{"compound": "Sr6AgPt", "space_group": "R-3", "method": "LDA", "mean density of states in a window of roughly ±0.4 eV centred on E_F [states/eV per atom]": 0.603}
{"compound": "Sc3FeSe6", "space_group": "R-3", "method": "PBEsol", "mean density of states in a window of roughly ±0.4 eV centred on E_F [states/eV per atom]": 0.455, "spin polarization near the Fermi level [%]": -63.27, "G_VRH [GPa]": 20.19, "Young's modulus (Voigt–Reuss–Hill average) [GPa]": 54.58, "C11 [GPa]": 77.19, "C12 [GPa]": 42.27}
{"compound": "Ti3Co13", "space_group": "P-6m2", "method": "r2SCAN", "remark": "doubtful", "mean density of states in a window of roughly ±0.4 eV centred on E_F [states/eV per atom]": 0.750, "spin polarization near the Fermi level [%]": -69.63, "max. atomic spin moment m_s [μB]": 1.896}
{"compound": "MnGeSe4", "space_group": "C2/m", "system": "ferromagnetic", "method": "TASK", "mean density of states in a window of roughly ±0.4 eV centred on E_F [states/eV per atom]": 0.288, "spin polarization near the Fermi level [%]": 32.13, "max. atomic spin moment m_s [μB]": 3.693}
{"compound": "Au3Ag4Ni2In3", "space_group": "P3m1", "method": "r²SCAN+rVV10", "mean density of states in a window of roughly ±0.4 eV centred on E_F [states/eV per atom]": 0.472}
{"compound": "ZrV2WN2", "space_group": "Pmma", "method": "r²SCAN+SOC", "mean density of states in a window of roughly ±0.4 eV centred on E_F [states/eV per atom]": 0.481}
{"compound": "MgMn2O4", "space_group": "Cmcm", "method": "PBEsol", "mean density of states in a window of roughly ±0.4 eV centred on E_F [states/eV per atom]": 0.304, "spin polarization near the Fermi level [%]": 27.45, "max. atomic spin moment m_s [μB]": 3.354}
{"compound": "TaMo15", "space_group": "Pm-3m", "system": "+1.5% isotropic strain within the (001) plane", "method": "MS1", "mean density of states in a window of roughly ±0.4 eV centred on E_F [states/eV per atom]": 0.578}
{"compound": "Zr4NO", "space_group": "I41md", "method": "SCAN+rVV10", "remark": "doubtful: the average over energy may be far from the value at the Fermi level itself, and can even change the other way", "mean density of states in a window of roughly ±0.4 eV centred on E_F [states/eV per atom]": 0.466}
{"compound": "Sc3Sb2Te", "space_group": "P63/mmc", "system": "[1-100] axis strained uniaxially by +2%", "method": "PBEsol", "mean density of states in a window of roughly ±0.4 eV centred on E_F [states/eV per atom]": 0.406, "ΔE vs. the undeformed cell [meV/atom]": 2.277, "uniaxial stress (tension positive) [GPa]": 1.551}
{"compound": "LuCu6O8", "space_group": "Fm-3m", "method": "r2SCAN", "mean density of states in a window of roughly ±0.4 eV centred on E_F [states/eV per atom]": 0.433, "G_VRH [GPa]": 43.40, "Young's modulus (Voigt–Reuss–Hill average) [GPa]": 118.6, "C11 [GPa]": 201.3, "C12 [GPa]": 122.1, "C44 [GPa]": 46.13}
{"compound": "YMo4Cu3O12", "space_group": "Im-3", "method": "r2SCAN", "mean density of states in a window of roughly ±0.4 eV centred on E_F [states/eV per atom]": 0.514, "G_VRH [GPa]": 71.83, "Young's modulus (Voigt–Reuss–Hill average) [GPa]": 194.9, "C11 [GPa]": 414.3, "C12 [GPa]": 132.8, "C44 [GPa]": 44.16}
{"compound": "PdPt6Sn4", "space_group": "P3m1", "method": "r2SCAN", "mean density of states in a window of roughly ±0.4 eV centred on E_F [states/eV per atom]": 0.381}
{"compound": "Ta2MnPd9", "space_group": "P4/mmm", "method": "PBEsol", "mean density of states in a window of roughly ±0.4 eV centred on E_F [states/eV per atom]": 0.504, "spin polarization near the Fermi level [%]": 2.37, "max. atomic spin moment m_s [μB]": 4.197}
{"compound": "Ag8In3", "space_group": "C2/m", "system": "shear strain of +3.6% between the [100] and [010] directions", "method": "r2SCAN", "mean density of states in a window of roughly ±0.4 eV centred on E_F [states/eV per atom]": 0.268, "ΔE vs. the undeformed cell [meV/atom]": 3.849, "stress in shear [GPa]": 1.730}
{"compound": "PtTi", "space_group": "P4/mmm", "method": "r2SCAN", "mean density of states in a window of roughly ±0.4 eV centred on E_F [states/eV per atom]": 0.959, "relative total energy (P213 phase taken as zero) [meV/atom]": -103.0}
{"compound": "CaCuP", "space_group": "Amm2", "method": "HSE06", "mean density of states in a window of roughly ±0.4 eV centred on E_F [states/eV per atom]": 0.137}
{"compound": "Hf2MnPt9", "space_group": "P4/mmm", "method": "r2SCAN", "mean density of states in a window of roughly ±0.4 eV centred on E_F [states/eV per atom]": 0.499, "spin polarization near the Fermi level [%]": 12.16, "G_VRH [GPa]": 100.1, "Young's modulus (Voigt–Reuss–Hill average) [GPa]": 263.7, "C11 [GPa]": 336.6, "C12 [GPa]": 190.0}
{"compound": "Ti6MoCu", "space_group": "I4/mmm", "method": "LDA", "mean density of states in a window of roughly ±0.4 eV centred on E_F [states/eV per atom]": 1.280}
{"compound": "Mn3Pd5", "space_group": "P4/mmm", "system": "ferromagnetic", "method": "PBEsol", "mean density of states in a window of roughly ±0.4 eV centred on E_F [states/eV per atom]": 0.621, "spin polarization near the Fermi level [%]": 1.42, "max. atomic spin moment m_s [μB]": 3.819, "experiment": "Mn3Pd5 (orthorhombic, Cmmm): ordered moment 4.2 μB (powder, for Mn, one of two inequivalent Mn sites, neutron diffraction)"}
{"compound": "Nb4ZrC3", "space_group": "P63/mmc", "method": "rev-vdW-DF2", "mean density of states in a window of roughly ±0.4 eV centred on E_F [states/eV per atom]": 0.566}
{"compound": "Cu3AsS3Se", "space_group": "Aem2", "method": "r²SCAN-L", "mean density of states in a window of roughly ±0.4 eV centred on E_F [states/eV per atom]": 0.264}
{"compound": "Sn2CdS3", "space_group": "Cmmm", "system": "Amm2-ordered", "method": "PBEsol", "mean density of states in a window of roughly ±0.4 eV centred on E_F [states/eV per atom]": 0.152, "energy relative to the I4/mmm ordering [meV/atom]": 6.150}
{"compound": "C14 TaCo2", "system": "under uniaxial strain of +4.5% in the [11-20] direction, other dimensions fixed", "method": "r2SCAN", "mean density of states in a window of roughly ±0.4 eV centred on E_F [states/eV per atom]": 1.416, "ΔE vs. the undeformed cell [meV/atom]": 32.14, "uniaxial stress (tension positive) [GPa]": 17.68}